According to transition-state theory on optB88-vdW//r2SCAN+rVV10, the reaction O-H* + HfCp(NMe2)3 → O-Hf(C5H5)(NMe2)2* + HNMe2 (HfCp(NMe2)3 = (cyclopentadienyl)tris(dimethylamido)hafnium) at a full inhibitor layer of ethanol (bound by EtOH + OH* → C2H5O* + H2O; 5.9 per nm²) on amorphous HfO2 with 6.7×10¹⁴ OH/cm² (1.19 nm² supercell, gas pressure 10 Pa) (remark: not checked against measurements; a surface atom is drawn up, over an unknown barrier; an unconfirmed saddle; one patch of a glass that a learned potential made; with estimated vibrations) has an Ea(from adsorbed state, 250 °C) in the Arrhenius rate law of 2.40 eV, a common logarithm of the forward reaction rate coefficient (per second, from the adsorbed state) at 250 °C of -15.0, a log10 of the backward rate constant (s⁻¹) at 250 °C of 9.9 and a log10 of the probability of reaction per gas-surface collision at 250 °C of -25.0.
At the PBEsol on rescaled r2SCAN geometries level, a free-standing 0.57 nm diameter [111] nanowire of RhAl (Pm-3m) (10 atoms per repeat, as Al5Rh5, 300 K, current along the wire) (remark: not checked against measurements; gapped, so only thermal carriers conduct and the value is very unsure) shows a conductance in the ballistic limit of 0.950 G₀, a ballistic conductance per unit area of 0.289 ×10¹⁵ S/m², a Sharvin conductance per unit area relative to the bulk value of 0.671 and a conductivity relative to bulk at the same constant relaxation time of 0.217.
At the optB88-vdW on rev-vdW-DF2 geometries level, an ordered monolayer of the alkyne C10H18 (R-C≡CH → RCC* + ½ H2, R = octyl) on clean Co(0001) (packing density 4.76 molecules/nm², 1 per supercell) (remark: not checked against measurements; noisy by about 0.05 eV) shows a work function of the surface without the monolayer of 5.24 eV.
At the harmonic transition-state theory on r2SCAN+rVV10//rev-vdW-DF2 level, the reaction Ni(EtCp)2* + H* → Ni(EtCp)* + EtCpH* on Al/Ni-terminated NiAl(110) (EtCpH: 1-ethylcyclopentadiene) (remark: the same calculation in rev-vdW-DF2 missed its lab check on barriers; the path may rise further; only an estimate, as no saddle converged) shows a log10 of the forward rate coefficient in s⁻¹ per surface site at 200 °C, for unit coverages of the reactants of 1.3, a log10 of the forward rate coefficient in s⁻¹ per surface site at 300 °C, for unit coverages of the reactants of 3.5, a log10 of the forward rate coefficient in s⁻¹ per surface site at 400 °C, for unit coverages of the reactants of 5.0 and a log₁₀(k_−1/s⁻¹), reverse step, per site with θ = 1 for each reacting adsorbate, T = 300 °C of -6.3.